Computed values

| crystal | system | functional | remark | enthalpy of mixing from the two-dimensional end members CrI3 and CrBr3 of the same structure type [meV atom⁻¹] |
|---|---|---|---|---|
| Cr2I5Br | sheet | r2SCAN | doubtful: it includes the strain energy of another functional's geometry | 4.139 |